Computed values

| Formula | Symmetry | Case | Method | Remark | Result |
|---|---|---|---|---|---|
| Nb7Fe6 μ phase | - | - | MEAM (force field) | without LO-TO splitting | maximum zone-center phonon frequency (no LO-TO splitting) 304 cm⁻¹ |
| (0 0 1)-oriented HfPdSi surface | Pnma | 11.3 Å thick film | DFT (PBEsol) | - | E_surf 2.64 J/m2 |
| Mg6ZnIn2 | P-62m | Al-for-Mg substitution (Al(Mg)) (12-fold site), 1 out of 18 | DFT (r2SCAN) | - | average DOS within approximately ±0.4 eV of the Fermi level 0.346 states/eV per atom |
| NbCrNi14 | P4/mmm | neutral Ni vacancy defect (Vac(Ni)) (site 2 of 5), 32-atom host supercell, chemical potentials taken from the elemental phases | SevenNet-l3i5 (machine-learned potential) | - | formation energy E_f 1.09 eV |
| KTiS2 | R3m | - | hybrid DFT (HSE06) | - | computed VBM–CBM gap 0.00 eV |
| Rb4MoS4 | P-43m | neutral interstitial F (F(i)), supercell of 36 atoms | DFT (PBEsol) | - | net spin magnetic moment per cell 7 Bohr magnetons; largest local spin magnetic moment μ_spin 1.129 Bohr magnetons |
| HfPtNiZn | F-43m | - | hybrid DFT (HSE06) | - | average DOS within approximately ±0.4 eV of the Fermi level 0.459 states/eV per atom |
| (0 0 1)-oriented V11Co surface | Immm | 18.4 Å thick film | DFT-LDA | - | average DOS within approximately ±0.2 eV of the Fermi level 1.323 states/eV per atom |
| VCo3Si5 | I-4m2 | - | hybrid DFT (HSE06) | - | average DOS within approximately ±0.4 eV of the Fermi level 0.260 states/eV per atom |
| (1 0 0)-oriented GeSi3 surface | Pmmn | H-passivated thin film, t = 11.7 Å | HISS | - | computed min. direct gap 1.886 eV |
| La2RuFeSi4 | Amm2 | neutral Ru antisite on the Fe site (Ru(Fe)), 32-atom host supercell, chemical potentials taken from the elemental phases | OFR2 | doubtful: it includes the strain energy of another functional's geometry | formation energy E_f -0.80 eV |
| Cs2Li2ThSe4 | C2/m | neutral Li antisite on the Se site (Li(Se)) (3-fold site), 27-atom host supercell, chemical potentials taken from the elemental phases | hybrid DFT (HSE06) | doubtful: it includes the strain energy of another functional's geometry | formation energy E_f 5.57 eV |
| (1 1 0)-oriented SrPtIn4 surface | Cmcm | 13.2 Å thick film | DFT (r2SCAN) | - | average DOS within approximately ±0.2 eV of the Fermi level 0.405 states/eV per atom |
| Rh6Ni5 | P-1 | - | PBEsol+DMFT | - | computed VBM–CBM gap 0.00 eV |
| Ti2Pd3Ag | P4mm | - | DFT (PBEsol) | - | average DOS within approximately ±0.4 eV of the Fermi level 0.564 states/eV per atom |
| Sc4RhPt2Pd | R-3m | Zn substituting for Pt, 1 in 8 | DFT (r2SCAN) | - | average DOS within approximately ±0.4 eV of the Fermi level 0.542 states/eV per atom |
| (1 1 0)-oriented Sc3Rh2Ag surface | P4/mmm | 4.5 Å thick film | DFT (PBEsol) | - | E_vac − EF 3.62 eV |
| (1 0 0)-oriented ScFeSi surface | P4/nmm | 9.7 Å thick film | HSE12s | doubtful: it includes the strain energy of another functional's geometry | E_surf 0.33 J/m2 |
| (1 0 0)-oriented Hf2Zr3C5 surface | C2/m | 19.0 Å thick film | r²SCAN+SOC | - | average DOS within approximately ±0.2 eV of the Fermi level 0.282 states/eV per atom |
| WFe3 | Pm-3m | (111) surface, 6.2 Å film | DFT (PBEsol) | - | average nearest-neighbor distance ⟨dNN⟩ 2.497 Å; slab thickness between the outermost nuclei 4.093 Å; shortest interatomic distance 2.473 Å |
| (0 1 0)-oriented RbCo3O6 surface | C2/m | 12.6 Å thick film | hybrid DFT (HSE06) | doubtful | E_vac − EF 5.77 eV |
| MgZrPdCu | F-43m | - | hybrid DFT (HSE06) | doubtful: it includes the strain energy of another functional's geometry | enthalpy of formation -0.47 eV/atom |
| (1 0 0)-oriented BaFeSi3 surface | I4mm | 12.7 Å thick film | DFT (PBEsol) | doubtful | E_surf 0.92 J/m2 |
| SrPdSb | I41md | (100) surface, 4.5 Å film | DFT (PBEsol) | - | computed VBM–CBM gap 0.00 eV |
| Mg4Zr4ZnCd | Cmmm | - | TPSS | doubtful: it includes the strain energy of another functional's geometry | enthalpy of formation -0.06 eV/atom |
| CdSn8 | I4/mmm | - | DFT (PBEsol) | - | average DOS within approximately ±0.4 eV of the Fermi level 0.514 states/eV per atom |
| FrNa2SbS4 | I-42m | (100) surface, 3.7 Å film | HISS | - | EA 3.01 eV |
| ZrSn3S7Se | Pm | neutral S vacancy (site 6 of 7), 36-atom cell, from the pure elements | r²SCAN+D3(BJ) | - | formation energy E_f 2.02 eV |
| CsHSe | P-1 | neutral Se vacancy defect (Vac(Se)), 36-atom host supercell, chemical potentials taken from the elemental phases | DFT (r2SCAN) | - | formation energy E_f 2.34 eV |
| Y2SbO2 | Fmmm | - | DFT (r2SCAN) | - | lattice parameter along the a axis 5.432 Å; unit cell dimension b 5.436 Å; c 13.29 Å; crystallographic density Dx 5.612 g/cm^3; average nearest-neighbor distance ⟨dNN⟩ 2.476 Å; average nearest-neighbor distance around Sb (CN = 20) 3.705 Å |
| Pb4S3Se | P-1 | neutral Pb vacancy defect (Vac(Pb)) (next to 4 S and 2 Se), supercell of 32 atoms | DFT (r2SCAN) | - | average outward relaxation of the first-neighbor shell around the defect 0.127 Å; max. displacement of host atoms 0.219 Å |
| MoCoNi2 | Cmcm | - | r²SCAN+rVV10 | - | mean atomic volume 11.3 Å³ per atom |